Simulation summary

According to r2SCAN+rVV10, the reaction Ge2H5* → GeH2* + GeH3* (decomposition of an adsorbed fragment; the group's GeH3 moves to a surface Si atom that is three or more bonds from its site, and its Ge atom bonds to a surface Ge atom that is two bonds from its site) at the two atoms of one dimer (Si-Ge2H5 and Si-H) on otherwise clean pseudomorphic Si0.5Ge0.5(001)-2×1 on Si (−2.0% in-plane strain) (2.36 nm² supercell) (remark: a bare dimer is flat rather than buckled in some state; a state with two lone dangling bonds may have a lower, spin-polarized form; its electronic state is in doubt; one random arrangement of the alloy; other bonds change too; the surface rearranged as it relaxed) has a zero-point correction to ΔE_rxn of -0.02 eV.
According to r2SCAN+rVV10, the etch step (*Ge)2(*GeF)GeF + H(g) → (*Ge)2GeHF + *GeF• (H• breaking the Ge-Ge dimer bond) on F/Ge(100)-(2×1) with F-Ge-Ge-F dimers (cell area 1.28 nm²) has a ZPE correction to the reaction energy (separated reactants → product) of 0.19 eV.
According to r2SCAN+rVV10, the reaction Bi (adatom) + Si (top layer) → Bi (top layer) + Si (adatom) (an adatom's exchange into the top layer) on clean silicon (001) 2×1 surface under an equibiaxial in-plane strain of −1.5% (2.29 nm² supercell) has a zero-point correction to ΔE_rxn of -0.01 eV.
According to r2SCAN+rVV10, the etch step (*Si)(*SiF)SiF2 + F(g) → (*SiF)SiF3 + *Si• (F• breaking the Si-Si back bond; once the site has reacted with 1 F2) on fluorine-terminated silicon (110) with one Si-F bond per top-layer atom (cell area 1.25 nm²) has a ZPE correction to the reaction energy (separated reactants → product) of 0.06 eV.
At the r2SCAN+rVV10 level, the etch step ClF3(g) → ClF (near the surface, with no covalent bond to it) + 2 F (each on 1 Ru) (ClF3 breaking its Cl-F bond) on RuO2(110) at zero adsorbate coverage (1.18 nm² supercell) (remark: r2SCAN+rVV10's magnetism here may be an artefact) shows a zero-point energy correction to the reaction energy, from separated reactants to product of 0.02 eV.
At the r2SCAN+rVV10 level, the reaction Ge-S + H2 → Ge-H + H-S of one molecule with one Ge-S bond in GeS2 with an amorphous structure (one bond selected for low ETS, r = 2.25 Å, CN(attacked Ge) = 4 S, CN(leaving S) = 2 Ge, θ(Ge–S–Ge) = 104°) (remark: a learned potential made the glass; other bonds change too; includes a lasting rearrangement of the glass) shows a zero-point energy correction to the reaction energy (relative to the free gas and the empty glass) of 0.17 eV.
According to r2SCAN+rVV10, the etch step (*N)2Si(OH)2 + H2O(g) → (*N)Si(OH)3 + *NH (H2O breaking the Si-N back bond; once the site has reacted with 1 H2O; the site also has a dative bond to *NH2) on (0001)-oriented β-Si3N4 covered by OH and NH species at respective areal densities of 6.0 and 6.0 per nm² (cell area 1.50 nm²) (remark: includes the relief of any strain from the step before; other bonds change too; the surface is metastable, as it has a lower form) has a ZPE correction to the reaction energy (separated reactants → product) of 0.06 eV.
According to r2SCAN+rVV10, the ligand transfer F* + Zn(acac)2 → acac* + ZnF(acac), which hands acac to the added Al atom (originally bonded to 5 F) on α-AlF3(01-12) with one added AlF3 unit (1.92 nm² cell) (remark: the product has a lower form) has a change in zero-point energy from the separated reactants to the separated products of 0.00 eV.
According to r2SCAN+rVV10, the reaction Sn-O + HCl → Sn-Cl + H-O of one molecule with one Sn-O bond in SnO2 with an amorphous structure (one bond selected for low ETS, r = 1.92 Å, CN(attacked Sn) = 6 O, CN(leaving O) = 2 Sn, θ(Sn–O–Sn) = 140°) (remark: a learned potential made the glass; other bonds change too; the molecule falls apart with no barrier; the attacked bond doesn't fully break) has a zero-point energy correction to the reaction energy (relative to the free gas and the empty glass) of 0.17 eV.
According to r2SCAN+rVV10, the reaction Ge-Se + HF → Ge-F + H-Se of one molecule with one Ge-Se bond in GeSe with an amorphous structure (one reaction site chosen for its low-lying saddle point, scissile bond 2.37 Å, target Ge with a first shell of 2 Se and 2 Ge, leaving Se shared by 2 Ge at an angle of 113°) (remark: a learned potential made the glass; the attacked bond doesn't fully break) has a zero-point energy correction to the reaction energy (relative to the free gas and the empty glass) of -0.01 eV.
According to r2SCAN+rVV10, the reaction CH3(g) + H* → CH4(g) (abstraction by a radical) at a surface Sn atom next to Ge on H-terminated Ge(001)-(2×1) (2.56 nm² supercell) has a zero-point correction to ΔE_rxn, from the separated reactants to the separated products of 0.23 eV.
At the r2SCAN+rVV10 level, the ligand transfer F* + AlCl(CH3)2 → CH3* + AlFCl(CH3), which hands CH3 to a top Zr atom (originally bonded to 6 F; already with 1 CH3 in place of as many F) on β-ZrF4(100) (1.54 nm² cell) (remark: the product has a lower form) shows a change in zero-point energy from the separated reactants to the separated products of -0.03 eV.
At the r2SCAN+rVV10 level, the reaction Hf-O + NH3 → Hf-NH2 + H-O of one molecule with one Hf-O bond in La2Hf2O7 with an amorphous structure (single site picked for low TS energy, d(Hf–O) = 2.03 Å, attacked Hf coordination 6 O, leaving O coordination 1 Hf + 3 La, angles to the bond at that O = 87°, 95°, 96°) (remark: a learned potential made the glass; other bonds change too; the attacked bond doesn't fully break) shows a zero-point energy correction to the reaction energy (relative to the free gas and the empty glass) of 0.11 eV.
At the r2SCAN+rVV10 level, the reaction In (adatom) + Si (top layer) → In (top layer) + Si (adatom) (an adatom's exchange into the top layer) on clean Si(001)-2×1, strained by +3.0% in its plane (2.51 nm² cell) (remark: a bare dimer is flat rather than buckled in some state; on this stretched face a flat dimer may be lower) shows a zero-point correction to ΔE_rxn of 0.00 eV.
At the r2SCAN+rVV10 level, the etch step (*NH)2(*O)Si(OH) + HF(g) + HF(g) → (*NH)(*O)SiF(OH) + *NH2 + HF(g) (HF breaking the Si-N back bond, with a second HF as the proton's relay) on a-Si2N2O (1.7 NH2 nm⁻², 3.4 OH nm⁻², 3.4 NH nm⁻²) (cleavage of the 1.73 Å bond of the Si initially coordinated by O at 1.62 and 1.66 Å and N at 1.70 and 1.73 Å, cell area 1.18 nm²) (remark: its edge-sharing tetrahedra may be unusually reactive; one patch of a glass that a learned potential made; one site of one small amorphous model; the surface is metastable, as it has a lower form) shows a change in zero-point energy from isolated reactants to isolated products of 0.13 eV.
At the r2SCAN+rVV10 level, the etch step (*O)2SiF2 + HF(g) → (*O)SiF3 + *OH (HF breaking the Si-O back bond, with a neighbouring group of the surface as the proton's relay; once the site has reacted with 1 HF) on amorphous SiO2 with 1.4 free OH per nm² (at the Si that starts bonded to F at 1.58, F at 1.58, O at 1.59 and O at 1.60 Å, whose 1.60 Å bond breaks, 1.45 nm² cell) (remark: one patch of a glass that a learned potential made; one site of one small amorphous model; other bonds change too; the surface is metastable, as it has a lower form) shows a ZPE correction to the reaction energy (separated reactants → product) of 0.08 eV.